First-principles data

Ag1 In3 Ni1 Rh1 (Amm2) was studied in MACE-MPA-0 (machine-learned potential), where its atomic volume equals 17.6 Å³/atom.